Simulation summary

formula	system	functional	remark	change in energy [meV/Å²]	change in the electrostatic potential step (vacuum above minus below) [V]
single SnSe2 sheet on a polar monolayer Al2Se3 substrate of the α-In2Se3 structure type	(1×1) on (1×1), polar sheet strained to be commensurate, on flipping its out-of-plane polarisation from away to towards SnSe2	HSE06-D3(BJ) on r²SCAN+rVV10 geometries	not checked against measurements	1.00	3.753